First-principles data

A neutral Zn vacancy in BaPtZn (P6_3/mmc) (24-atom simulation cell) was studied in hybrid DFT (HSE06) (remark: doubtful), where its average DOS within approximately ±0.4 eV of the Fermi level equals 0.348 states/eV per atom.

Within DFT-PBEsol, ScW (P4/nmm) is found to have a calculated band gap of 0.00 eV.

ScZrSe3 (P-6c2) was studied in hybrid DFT (HSE06), where its V/N equals 24.1 Å^3/atom.

Within rVV10, MnCoO4 (C2/m) (remark: doubtful) is found to have a B_0 of 79 GPa.

Pt substituting for Au in Heusler ZrAu2In (Fm-3m) (1 in 16) was studied in DFT-PBEsol, where its average DOS within approximately ±0.4 eV of the Fermi level equals 0.324 states/eV per atom.

Neutral interstitial H in Sc6PtCu5 (Cmmm) (36-atom simulation cell) was studied in DFT (r2SCAN), where its maximum host-atom displacement Δr_max equals 0.103 angstrom.

Within PET-MAD-S 1.6 (machine-learned potential), a Cd substitutional on In in Mg2InBi (Pmmn) (1 in every 8 substituted) is found to have an energy of substitution of 0.08 eV.

Within HSE06+D3, bismuth sulfide bromide (P2_1/m) is found to have a lattice constant a of 6.206 angstrom, a b of 4.094 angstrom, a lattice parameter c of 7.370 angstrom, a D_calc of 5.693 g/cc, an average nearest-neighbor distance ⟨d_NN⟩ of 2.746 angstrom and an angle β between the conventional lattice vectors a and c of 90.91 °. Experiment gives BiSBr (Pnma) a density of 6.83 g/cm³ (298 K, X-ray).